First-principles data

In-Zn-O in the amorphous phase (In:Zn at. ratio 1:2), Zn atom (bonded to 4 O; 3.51 Å from the defect) at an O vacancy (charge +2; the missing O was bonded to 1 In and 3 Zn; nearest metals Zn at 2.5 Å, In at 2.8 Å, Zn at 2.9 Å, Zn at 3.0 Å and Zn at 3.1 Å) | LAK on r2SCAN geometries (remark: such values missed their lab check; a learned potential made the glass) | quadrupole coupling C_Q of ⁶⁷Zn 10.9 MHz
beta-Ga2O3 in C2/m, vanadium (V, which isn't a vacancy) on Ga's site, in its lowest form at each charge | HSE06 hybrid DFT (remark: not checked against measurements) | relaxation volume (charge +1, Fermi level at the valence band top) -1.0 Å³ | relaxation volume (charge +1, Fermi level at the conduction band bottom) 6.5 Å³
(101) surface of α-cristobalite SiO2 with 4.9 Q³ silanols/nm², band of the O-H stretch of weakly hydrogen-bonded OH bonded to Si (the highest in wavenumber of 3 such; one mode per cell) at the reacting site after the step Hf-O-H* + HfCl4 → Hf-O-HfCl3* + HCl (earlier: HfCl4 binds at O-H and loses Cl as HCl, then H2O replaces the grafted group's Cl with OH, releasing HCl (three times)), simulation cell of 1.6 nm² | DFT (PBEsol) (remark: such values missed their lab check in r2SCAN+rVV10; the product may have lower forms) | harmonic wavenumber 3593 cm-1
Si28B6P4O75 glass (a borophosphosilicate with Si, B and P in the atomic proportions 14:3:2), reaction Si-O + HCl → Si-Cl + H-O of one molecule with one Si-O bond, TS structure for a 1.61 Å scissile bond chosen as representative, where the attacked silicon has 4 O ligands and the leaving oxygen binds 2 Si at 150° to the bond | r2SCAN+rVV10 (remark: the glass is a bond-switching model) | imaginary wavenumber with the rest of the glass held still 38 cm-1 | distance from the attacked Si to the leaving O 1.82 Å | distance from the attacked Si to the molecule's Cl 2.42 Å | distance from the molecule's Cl to the transferred H 1.86 Å | distance from the leaving O to the transferred H 1.03 Å